Calculated properties

With r²SCAN+rVV10, we obtain for the band of the Si-I stretch of I bonded to Si (mixed with the skeletal bend at SiH2 bonded to I and O; one mode per cell) at the reacting site after the step O-H* + SiH2I2 → O-SiH2I* + HI on α-cristobalite SiO2(101) with 4.9 single silanols per nm² (1.6 nm² cell) (remark: not checked against measurements; the product may have lower forms; less sure, as it couples to atoms that were held) an infrared intensity per cell for polarization perpendicular to the surface of 3.5 km/mol.